Computed values

| Compound | Symmetry | System | Method | N↑ − N↓ in the atom's Voronoi cell [electrons] | s contribution to the site's PAW-sphere spin magnetisation [electrons] | Site-projected net spin of p character (PAW sphere) [electrons] |
|---|---|---|---|---|---|---|
| diamond cubic Si | Fd-3m | As on Si's site next to Pt on Si's site, charge 0, spin 1/2, about Cs symmetry, nucleus: Si with 4 Si at 2.35 to 2.39 Å, 3.79 Å from the atom with the most spin, mean of 2 alike | DFT-HSE06 | 0.023 | 0.003 | 0.008 |